Simulation summary

r2SCAN gives tetragonal LaAgMo2O8 (I-4) a computed widest gap near the Fermi level of 2.821 eV and a computed gap between filled and empty levels of 2.821 eV.

rMS-RPBEl gives Nb_Mo in rhombohedral TiMoC2 (R-3m) (on 1 of 7 sublattice sites) a density of states within about 0.4 eV of the Fermi level of 0.329 states/eV per atom.